Calculated properties

Within optB88-vdW on rev-vdW-DF2 geometries, an ordered monolayer of the sulfonic acid C18H38O3S (R-SO3H → RSO3* + H*, R = octadecyl, H* on a surface anion) on uncoated wurtzite-phase ZnO (10-10) (2.39 molecules per nm², 2 per cell) (remark: this kind of calculation missed its lab check; such changes were mostly too negative) is found to have a work function shift ΔΦ on coating (vacuum-level step, excluding band bending) of -0.25 eV.

An ordered monolayer of the phosphonic acid C6H2F5O3P (R-PO(OH)2 → RPO3H* + ½ H2, R = pentafluorophenyl) on bare Au(111) substrate (2.75 molecules per nm², 1 per cell) was studied in BEEF-vdW on rev-vdW-DF2 geometries (remark: this kind of calculation missed its lab check; such changes were mostly too negative; without the herringbone reconstruction), where its overlayer-induced change in work function ΔW equals 0.80 eV.

Within rev-vdW-DF2, an ordered monolayer of the carboxylic acid C12H24O2 (R-COOH → RCOO* + ½ H2, R = undecyl) on bare Ta(110) substrate (5.21 molecules per nm², 2 per cell) (remark: this kind of calculation missed its lab check; such changes were mostly too negative; a carboxylate has bent over, and binds through its carbon too) is found to have an overlayer-induced change in work function ΔW of -1.29 eV.